a-InGaZnO4 (low density, 5.24 g/cc), O atom (neighbours Zn at 1.92 Å (which has 4 O), Zn at 2.00 Å (4 O), In at 2.21 Å (5 O), In at 2.23 Å (6 O)), non-defective cell, melt-quench realization 5, spectrum broadened by 1 eV, photon energies calibrated using the experimental ZnO peak by r2SCAN with a full core hole (remark: not checked against measurements; a learned potential made the glass) => peak cross-section of the O K-edge absorption (1st of 2 peaks) 1.14 Mb, peak cross-section of the O K-edge absorption (2nd of 2 peaks) 0.75 Mb
In-Ga-O in the amorphous phase (In:Ga at. ratio 1:2), O atom (neighbours Ga at 1.84 Å (which has 4 O), Ga at 1.92 Å (5 O), Ga at 1.98 Å (6 O)), non-defective cell, melt-quench realization 4, spectrum broadened by 1 eV, photon energies calibrated using the experimental ZnO peak by r2SCAN with a full core hole (remark: not checked against measurements; a learned potential made the glass) => peak cross-section of the O K-edge absorption (1st of 3 peaks) 1.28 Mb, peak cross-section of the O K-edge absorption (2nd of 3 peaks) 0.68 Mb, peak cross-section of the O K-edge absorption (3rd of 3 peaks) 0.44 Mb
Ga-Zn-O in the amorphous phase (Ga:Zn at. ratio 2:1), O atom (neighbours Ga at 1.81 Å (which has 4 O), Ga at 1.86 Å (4 O), Zn at 1.91 Å (4 O)), non-defective cell, melt-quench realization 7, spectrum broadened by 1 eV, photon energies calibrated using the experimental ZnO peak by r2SCAN with a full core hole (remark: not checked against measurements; a learned potential made the glass) => peak cross-section of the O K-edge absorption (1st of 2 peaks) 1.39 Mb, peak cross-section of the O K-edge absorption (2nd of 2 peaks) 0.56 Mb